First-principles data

Formula, Space group, System, Method, Remark, Result
vacancy-ordered double perovskite cesium hexabromostannate(IV), "Fm-3m, No. 225", -, MACE-MPA-0+D3(BJ) (machine-learned potential), -, heat of formation -1.58 eV atom⁻¹
Zn5CdS5Se, "Cm, No. 8", "neutral selenium on the sulfur site (site 1 of 5), 36-atom cell, chemical potentials of the pure elements", PBEsol, -, formation enthalpy 0.37 eV
SnW2NbS8, "P3m1, No. 156", "neutral sulfur-site vacancy (site 1 of 8), 36-atom supercell", r²SCAN+rVV10, -, "near-Fermi-level density of states (DOS, window half-width ≈ 0.4 eV) 0.259 states/eV per atom"
ZnMgSc6O2, "Fm-3m, No. 225", -, SevenNet-l3i5 (machine-learned potential), -, mean atomic volume 17.5 Å³/atom
Bi2In6Co, "P-62m, No. 189", "(10-10) slab, 6.9 Å thick layer", r²SCAN, -, vacuum work function 4.27 eV
Al3Pt2, "P-3m1, No. 164", "substitutional vanadium on the platinum site, substituted fraction x = 1/18", PBEsol, -, substitution energy 3.72 eV
AgCu6In, P-6m2, "Fe substituting for Cu (site 1 of 2), 1 in 18", r²SCAN, -, substitution energy 0.82 eV
AuPd2Pt9, "P4/mmm, No. 123", "substitutional nickel on the platinum site (site 3 of 4), substituted fraction x = 1/36", r²SCAN, doubtful, net μ_spin per cell 7.736 Bohr magnetons
IrTiP, "P-62m, No. 189", "(10-10) slab, 21.5 Å thick layer", vdW-DF2, -, vacuum work function 4.36 eV
InAlAg2Se4, "C2, No. 5", -, PET-OMat-S (machine-learned potential), -, AgInSe2–AgAlSe2 mixing energy (I-42d endmembers as reference) 0.869 meV/atom
Cd2KRbAs2, "P-3m1, No. 164", "(11-20) slab, 11.3 Å thick layer", HSE06, -, average nearest-neighbor distance 2.861 Å; distance between the top and bottom atomic planes of the slab 9.671 Å; minimum atomic pair distance r_min 2.485 Å
lanthanum yttrium sulfide, "P21/m, No. 11", "(100) slab, 15.6 Å thick layer", r²SCAN+SOC, -, ionisation energy 5.79 eV
MoTiS2Se2, "P3m1, No. 156", "substitutional chlorine on the sulfur site (next to 3 Ti), substituted fraction x = 1/8", r²SCAN, -, "near-Fermi-level density of states (DOS, window half-width ≈ 0.4 eV) 0.321 states/eV per atom"
Ga3RhSc4, -, "film, in (110) orientation,, about 9 Å thick, with tin in place of the outermost gallium", r²SCAN, -, vacuum work function 4.25 eV
Cu2GeSe3, Cm, "Mn substituting for Ge, 1 in 5", HSE06, -, "near-Fermi-level density of states (DOS, window half-width ≈ 0.4 eV) 0.196 states/eV per atom; spin polarisation of the electronic states near the Fermi level 33.23 %; net μ_spin per cell 3.598 Bohr magnetons; largest on-site spin moment 4.191 Bohr magnetons"
rocksalt indium monoarsenide, -, "substitutional titanium on the indium site, substituted fraction x = 1/16", PBEsol, -, unit-cell parameter a 5.631 Å; lattice volume change on a per-atom basis -0.900 %